DFT results

According to r2SCAN meta-GGA, tetragonal HfMoGa6 (No. 123) has a mean Bader charge (Hf) of 1.26 e, a mean Bader charge (Mo) of 0.11 e and a mean Bader charge (Ga) of -0.23 e.
At the r2SCAN meta-GGA level, rhombohedral strontium zirconium trioxide (No. 167) shows a mean Bader charge (Sr) of 1.62 e, a mean Bader charge (Zr) of 2.65 e and a mean Bader charge (O) of -1.42 e.
According to r2SCAN meta-GGA, orthorhombic Rh5Zn3 (No. 65) has a mean Bader charge (Rh) of -0.29 e and a mean Bader charge (Zn) of 0.48 e.
According to r2SCAN meta-GGA, rhombohedral KTi2V3O12 (No. 167) has a mean Bader charge (K) of 0.90 e, a mean Bader charge (Ti) of 2.43 e, a mean Bader charge (V) of 2.30 e and a mean Bader charge (O) of -1.05 e.